Q: What does r²SCAN give for an O atom (of a hydroxyl; neighbours Zn at 2.00 Å (which has 3 O), Zn at 2.04 Å (5 O); H at 0.968 Å; 0.97 Å from the defect) at interstitial H (charge -1; as a hydroxyl; nearest metals Zn at 2.5 Å, Zn at 2.5 Å, Zn at 3.2 Å, Ga at 3.6 Å and In at 3.6 Å) in low-density a-InGaZnO4 (ρ = 4.75 g/cm³) (remark: not checked against measurements; a learned potential made the glass; metals trap two of the electrons, and in HSE06 such forms are almost never as stable as charge +1; without the cell's charged background, about 0.2 eV higher per unit of positive charge; with the core hole its sign may differ)?
A: The initial-state O 1s binding-energy shift (relative to its element's mean in the defect-free film) is -0.29 eV and the initial-state O 1s binding-energy shift (relative to the same atom without the defect) is -0.02 eV.